We ran r²SCAN+U on LiCuMn2O4 (C2/m) and found that its bulk modulus is 114 GPa.
We ran DFT-r2SCAN on BaMoO3 (Pn-3) and found that its bulk modulus is 143 GPa.
When VPdGe (Pnma) is calculated with DFT-r2SCAN, the bulk modulus is 141 GPa.
When Ta4Nb2C5 (C2/m) is calculated with DFT-r2SCAN, the bulk modulus is 272 GPa.
We ran r²SCAN+rVV10 on γ-CsPbI3 (Pnma) and found that its bulk modulus is 15 GPa. Experiment gives it a bulk modulus of 27.7 GPa (orthorhombic Pnma, 298 K, synchrotron XRD).
When InSb (Pnnm) is calculated with r²SCAN+rVV10, the bulk modulus is 42 GPa. Measurements on InSb (F-43m) find a bulk modulus of 46.6 GPa (293 K).
When TiFeAl (P-3m1) is calculated with DFT-r2SCAN, the bulk modulus is 127 GPa.
We ran r²SCAN+U on NaBa2Fe3O7 (P-421m) and found that its bulk modulus is 91 GPa.